DFT results

Compound; Symmetry; System; Theory; Computed highest occupied to lowest unoccupied eigenvalue gap [eV]
Li2PdBr6; P-31m; neutral H interstitial, 27-atom cell; LDA; 0.000